First-principles data

YSc$_2$Ga$_2$N$_5$ in R$\bar{3}$m; DFT-LDA (remark: doubtful: it includes the strain energy of another functional's geometry); energy of formation -1.37 eV/atom
MgPb3S4 in C2/m; GGA-PBEsol; mean electron mass 0.24 m_e
TiRh4Zn2Ge in P4/mmm; r2SCAN+D3(BJ); density of states within about 0.2 eV of the Fermi level 0.278 states/eV per atom
Ga$_7$P$_2$As$_3$Sb$_2$ in R3m; GGA-PBEsol; lowest optical phonon at the zone centre (negative if imaginary) 30.92 cm⁻¹; mean lattice thermal conductivity at 300 K 15.55 W/(m K); lattice thermal conductivity across the c axis at 300 K 18.28 W/(m K); mean lattice thermal conductivity at 300 K with a single isotope of each element 15.84 W/(m K)